Task: estimate the rev-vdW-DF2//PBE0-D3(BJ) result for the gas-phase reaction Al(CH3CH(CH2)CH3)Br2 → AlBr2 + CH3CH(CH2)CH3 (remark: not checked against measurements).
Answer: ΔrH(298 K) 303.2 kJ/mol

Q: What does rev-vdW-DF2 give for Pt substituting for one Al atom at a depth of 4.1 Å in Al/Co-terminated CoAl(110) (remark: this method missed its lab check on pure metals; run without spin, though it may be magnetic)?
A: The substitution energy of Pt for Al relative to bulk Pt and bulk Al is 1.82 eV.

Task: estimate the LC-ωPBE-D3(BJ)/SMD//B3LYP-D4 result for the aqueous cleavage of the Sb-O bond of Sb(OH)2-OSb(OH)2 (a cluster model of the native oxide of a III-V compound of Sb) by HCl (associative mechanism, 3 additional explicit waters, preformed etchant complex at 1 mol/L) (remark: this method missed its lab check).
Answer: Gibbs energy change ΔG for forming the prereaction complex from the separated reactants at 25 °C 1.5 kJ/mol, relative Gibbs energy of intermediate 1 (adduct, 25 °C, separated reactants = 0) 10.2 kJ/mol, TS2 free energy referenced to the free reactants (H-transfer step, T = 25 °C) 11.7 kJ/mol, ΔG(IM2) relative to isolated reactants (adduct, T = 25 °C) -6.6 kJ/mol and ΔG of the product complex vs. separated reactants (25 °C) -2.4 kJ/mol

Q: What does DFT (r2SCAN) give for Mo-for-Ti substitution in amorphous TiN (average over sites) (remark: not checked against measurements; a learned potential made the glass)?
A: The formation energy of the substitutional atom, bulk Mo and Ti references is 2.46 eV.